Simulation summary

[Rh(H<sub>2</sub>O)<sub>6</sub>]³⁺ + C<sub>3</sub>H<sub>4</sub>N<sub>2</sub> ⇌ [Rh(C<sub>3</sub>H<sub>4</sub>N<sub>2</sub>)(H<sub>2</sub>O)<sub>5</sub>]³⁺ + H<sub>2</sub>O in water, ligand, in any protonation state: imidazole / LC-ωPBE-D3(BJ)/SMD//B3LYP-D4 with no outer waters (remark: the same calculation in ωB97M-V/SMD missed its lab check; the method's mean absolute error on like measurements is 10.4 log units) / log stability constant (log₁₀ K) at 25 °C: 15.1